Simulation summary

Compound; Space group; System; Theory; Result
Co₂Fe₃; P3̄m1, no. 164; -4.5% biaxial (0001) strain at constant perpendicular cell length; r²SCAN; "density of states within about 0.2 eV of the Fermi level 0.318 states/eV per atom; spin polarisation near the Fermi level -46.24 %; largest spin moment on one atom 2.906 μB"
RuUB₄; Cmmm, no. 65; -; GGA-PBEsol; calculated band gap 0.00 eV
In₂Mg₂S₃Te₂; P3̄m1, no. 164; -; r2SCAN+D3(BJ); "lattice constant a 4.043 Å; lattice constant c 16.52 Å; density 4.469 g/cm³; mean distance to the nearest neighbour 2.562 Å"
AgCuY₂Se₄; C2/m, no. 12; ordered, space group C2/m, 100% unlike pairs; HSE; calculated band gap 2.13 eV
Pt₃Ru; P4/nmm, no. 129; at 10 GPa; revTPSS; density of states within about 0.2 eV of the Fermi level 1.240 states/eV per atom
GaFeO₄; I4₁md, no. 109; -; GGA-PBEsol; magnetic moment 0.00 μB per atom
Co₃WSi₅; I4̄m2, no. 119; -; PET-OMat-S (machine-learned potential); bulk modulus 175 GPa
A15 SnV₃; -; -; BEEF-vdW; density of states within about 0.2 eV of the Fermi level 1.662 states/eV per atom